Computed values

We ran PET-OMAD-S (machine-learned potential) on Al<sub>4</sub>NP<sub>2</sub>As in Pmm2 and found that its cell volume per atom is 18 A^3/atom. We ran r²SCAN+D3(BJ) on ordered Sr<sub>0.5</sub>Ca<sub>0.5</sub>I<sub>0.25</sub>Br<sub>1.75</sub> in Cm and found that its formation energy is -2.5 eV atom⁻¹. When Ge<sub>13</sub>C in I-4m2 (biaxially strained by +1% in the (001) plane) is calculated with r2SCAN meta-GGA, the computed E<sub>gap</sub> is 0.0 eV. We ran DFT-LDA on GeAs<sub>4</sub>STe<sub>6</sub> in P-3m1 (remark: doubtful: the gap is so narrow that the bands may be inverted) and found that its directional harmonic mean hole mass ⟨1/m<sub>h</sub>*⟩⁻¹ is 0.057 m0. We ran r2SCAN meta-GGA on Ti<sub>2</sub>CN in Cmc2<sub>1</sub> and found that its formation energy is -0.9 eV atom⁻¹. When V<sub>6</sub>InSb (vanadium indium antimonide) in Pm-3 is calculated with r2SCAN meta-GGA, the formation energy is -0.1 eV atom⁻¹. We ran r2SCAN meta-GGA on AlNb2C2 in Immm (on the lattice of ZrNb2C2) and found that its average distance from each atom to its closest neighbor is 2.215 Å and its mean bond length between the Al site and its 4 nearest neighbours is 2.276 Å. When Ga<sub>3</sub>B<sub>4</sub>P<sub>7</sub> in I-4m2 is calculated with r²SCAN+D4, the computed direct gap E<sub>g</sub>,dir is 0.610 eV. When MgInGa<sub>4</sub>O<sub>8</sub> (magnesium indium gallium oxide) in F-43m is calculated with r2SCAN meta-GGA (remark: without LO-TO splitting), the top zone-centre optical mode is 655 cm-1. We ran r2SCAN meta-GGA on AuAlTe<sub>2</sub> (gold aluminum telluride) in I-42d and found that its conduction-band effective mass is 0.07 m0. When Zn<sub>3</sub>HfTi<sub>2</sub>N<sub>6</sub> (zinc hafnium titanium nitride) in C2/m is calculated with HSE06 hybrid DFT, the lowest optical phonon frequency at Γ (imaginary shown as negative) is -108.5 cm-1. When PtPO<sub>2</sub>F<sub>6</sub> in Cmmm is calculated with r²SCAN+D3(BJ), the density of electronic states g(E) within roughly 0.2 eV on either side of the Fermi level is 0.383 states/eV per atom, the spin polarisation in the vicinity of the Fermi level is -96.85 % and the highest spin moment of any atom is 0.393 Bohr magnetons. When intermetallic MnCo in Pm-3m (biaxially strained by +3.6% in the (110) plane) is calculated with r2SCAN meta-GGA, the net magnetization is 2.0 μ_B/atom. When ordered Mg<sub>0.25</sub>Cd<sub>0.25</sub>Zn<sub>0.5</sub>O in P-42m is calculated with DFT (PBEsol), the computed direct gap E<sub>g</sub>,dir is 0.764 eV. We ran SevenNet-0 (machine-learned potential) on intermetallic Mn<sub>2</sub>Fe<sub>2</sub>Ni in I4mm and found that its incompressibility is 291 GPa. We ran r2SCAN meta-GGA on Ca<sub>3</sub>SiO<sub>5</sub> (C3S) in P-43m and found that its maximum phonon frequency at Γ (simulation cell) is 934.9 cm-1.